TiPtSe3Te (Cm) by BEEF-vdW => density of electronic states g(E) within roughly 0.4 eV on either side of the Fermi level 0.489 states/eV per atom
VTi3C3 (Cmcm, no. 63), neutral native Ti interstitial (Ti_{i}), 28-atom supercell by r²SCAN (remark: doubtful: the average over energy may be far from the value at the Fermi level itself, and can even change the other way) => density of electronic states g(E) within roughly 0.4 eV on either side of the Fermi level 0.432 states/eV per atom